DFT results

Task: estimate the r2SCAN result for Au2Cd3 (P-3m1) (wavelength: 248, thickness: 10).
Answer: lowest of the three principal plasma energies 7.26 eV, plasma frequency anisotropy ωp,mid/ωp,max along the principal axes 1, 248 nm reflectivity 52 %, Q_LSP (−ε′/ε″) at 248 nm 0.95, CIELAB L* 84 and a* -1